Simulation summary

[PBEsol+DMFT] CrMn2I6 in C2/m, -0.5% biaxial strain in the (001) plane: largest lasting moment of a d shell in the paramagnet = 4.875 μB, largest instantaneous moment of a d shell = 4.888 μB
[DFT (r2SCAN)] Al1 La2 O2 in No. 139, same cell size and shape as La₂InO₂: calculated band gap = 0.00 eV
[WC] TiFe2In in P4/mmm, spins up-down-up-down: density of states within about 0.4 eV of the Fermi level = 1.116 states/eV per atom, largest spin moment on one atom = 0.519 μB
[BEEF-vdW] Li2SOH2 in Pm: volume = 12.1 Å³ per atom
[DFT-PBEsol] Ta8Zn in I4/mmm: volume = 17.3 Å³ per atom
[DFT (r2SCAN)] Al1 As1 In1 Sb1 in No. 26: density = 4.903 g/cm³, mean distance to the nearest neighbour = 2.585 Å, lattice constant a = 4.285 Å, lattice constant b = 7.492 Å, lattice constant c = 7.143 Å, mean distance from the As site to its 4 nearest neighbours = 2.584 Å
[hybrid DFT (HSE06)] Rb2K2Ag2AsP in P1, P1 order with 50% unlike pairs: calculated band gap = 1.88 eV
[r2SCAN+D3(BJ)] Bi2 Cd1 S4 in No. 166: mean electron mass = 0.24 electron masses
[DFT-PBEsol] TaRuCoGa in F-43m, -2% biaxial strain in the (111) plane: lattice constant a = 5.983 Å, density = 12.75 g/cm³, mean distance to the nearest neighbour = 2.564 Å, shortest distance from Co to its first shell of neighbours = 2.556 Å, longest distance from Co to its first shell of neighbours = 2.693 Å, strain normal to the (111) plane = 1.862 %
[EAM (force field)] Ni5 Ta1 in No. 189: bulk modulus = 189 GPa
[DFT-PBEsol] As3 Ga6 P2 Sb1 in No. 8, +1% [001] uniaxial strain (remark: doubtful: the gap is so narrow that the bands may be crossed or inverted): calculated band gap = 0.05 eV
[DFT-PBEsol] Cd1 Ga2 Te4 in No. 111: energy of formation = -0.30 eV per atom